{"compound": "orthorhombic MoPdRh7", "space_group": "Imm2", "method": "optB88-vdW", "DOS near E_F (about ±0.4 eV) [states/eV per atom]": 1.033}
{"compound": "hexagonal Y2SnC", "space_group": "P63/mmc", "method": "PET-OMat-S (machine-learned potential)", "softest optical mode frequency at q = 0 (negative if unstable) [cm^-1]": 43.17}
{"compound": "monoclinic Cu11Sb3", "space_group": "Pm", "system": "neutral Sb vacancy defect (site 1 of 3), 28-atom supercell", "method": "r2SCAN-L", "DOS near E_F (about ±0.4 eV) [states/eV per atom]": 0.285}
{"compound": "hexagonal Sc2Ni3Si", "space_group": "P63/mmc", "method": "PET-OMat-S (machine-learned potential)", "K_0 [GPa]": 140}
{"compound": "ScZrSnC", "space_group": "P-6m2", "system": "(11-20) surface, 6.7 Å film", "method": "HSE03", "remark": "doubtful: it includes the strain energy of another functional's geometry", "surface energy σ [J/m2]": 1.84}
{"compound": "Mg2Au3Ag4", "space_group": "C2/m", "system": "(100) surface, 8.7 Å film", "method": "HSE12s+SOC", "work function [eV]": 3.95}
{"compound": "monoclinic V5SeS3", "space_group": "Cm", "method": "PBEsol", "DOS near E_F (about ±0.4 eV) [states/eV per atom]": 0.641, "alloy formation enthalpy from the I4/m parent compounds V5Se4 and V5S4 [meV atom⁻¹]": 3.185}
{"compound": "rhombohedral Hf3VTe8", "space_group": "R-3m", "system": "two-dimensional (2D) nanosheet, number of layers: 1", "method": "GAM", "remark": "doubtful: it includes the strain energy of another functional's geometry", "ΔH_f [eV per atom]": -0.23}
{"compound": "6R-tantalum diselenide", "system": "P incorporated on the Se sublattice (site 4 of 4), dopant: P, 25%", "method": "HSE12", "DOS near E_F (about ±0.4 eV) [states/eV per atom]": 0.291}
{"compound": "monoclinic Cd3Hg3S5Te", "space_group": "Cm", "system": "neutral Te antisite on the S site (site 3 of 3), 36-atom supercell, referenced to the pure elements", "method": "r2SCAN", "remark": "doubtful: it includes the strain energy of another functional's geometry", "E_f [eV]": 0.59}
{"compound": "tetragonal Ba2Zn2AsSbF2", "space_group": "P4mm", "system": "Ga incorporated on the Zn sublattice, 1 in every 8 substituted", "method": "HSE06", "theoretical E_LUMO − E_HOMO [eV]": 0.000}
{"compound": "Mg2ZrTiN4", "space_group": "P2/m", "method": "BEEF-vdW", "theoretical largest eigenvalue gap in the neighborhood of the Fermi level [eV]": 0.650, "theoretical E_LUMO − E_HOMO [eV]": 0.650}